When Mg0.5Zn0.5O (alloy) is measured, the band gap is 4.5 eV (film, metastable solid solution).
Q: What does GW (G₀W₀@PBE) give for ZnMgO2 in Pmm2?
A: The theoretical band gap is 3.95 eV.

Q: What does RPBE give for NbCu3Se3S in R3m (+2% equibiaxial strain in (11-20))?
A: The mh* (harmonic average over directions) is 0.672 m0.

Q: What does PBE give for HfTi3Si4 in Pm (remark: doubtful: it includes the strain energy of another functional's geometry)?
A: The ΔHf is -0.76 eV/atom.

Task: estimate the LDA result for tetragonal molybdenum dioxide (remark: doubtful).
Answer: density of states within about 0.2 eV of the Fermi energy 1.223 states/eV per atom

Q: What does r2SCAN give for Y3Sc4N7 in C2/m (keeping the Sc4In3N7 lattice)?
A: The mean nearest-neighbour (NN) spacing is 2.227 Å and the mean distance d_avg of the 6 nearest atoms from the Y site is 2.334 Å.

Task: estimate the r2SCAN result for Mg5S3Se2 in R3m (remark: doubtful: it includes the strain energy of another functional's geometry).
Answer: ΔHf -1.57 eV/atom

Task: estimate the HSE06@PBE result for Ag2FBr in P4/nmm.
Answer: theoretical band gap 1.77 eV

Q: What does r2SCAN give for HgFe6O8 in Fm-3m?
A: The net spin moment is 1.47 μB/atom.

Q: What does PBE+U give for V2Sr3BaO9 in P63/mmc?
A: The largest on-site spin moment is 0.000 μB.

Q: What does PBEsol give for SnGeSi6 in R3m (ε_biax = +3.6% in the (0001) plane, all other strains zero) (remark: doubtful: the gap is so narrow that the bands may be crossed or inverted)?
A: The theoretical band gap is 0.12 eV.

Q: What does PET-OMat-S (machine-learned potential) give for In2PN in R3m?
A: The ΔHf is 0.07 eV/atom.

Q: What does PET-OMAD-S (machine-learned potential) give for hexagonal hafnium diboride (remark: without LO-TO splitting)?
A: The maximum zone-center phonon frequency (no LO-TO splitting) is 762 1/cm.

Task: estimate the PBEsol+U result for a 2D slab of MnI2 (manganese(II) iodide).
Answer: largest on-site spin moment 4.405 μB

In experiments on Fe (fcc, Fm-3m), the saturation moment per atom is 2.5 μB (film, metastable fcc, epitaxial, high-spin, lattice constant 3.65 A).
Q: What does AM05 give for austenite (iron) (remark: not the ground state)?
A: The net spin moment is 0.00 μB/atom.

Q: What does SCAN give for tetragonal RuNb?
A: The density of states within about 0.2 eV of the Fermi energy is 1.046 states/eV per atom and the Fermi-surface average of vF is 5.039 10⁵ m/s.

Task: estimate the MACE-MPA-0 (machine-learned potential) result for InScN2 in R-3m (ε_biax = +2% in the (0001) plane, all other strains zero) (remark: without LO-TO splitting).
Answer: maximum zone-center phonon frequency (no LO-TO splitting) 531 1/cm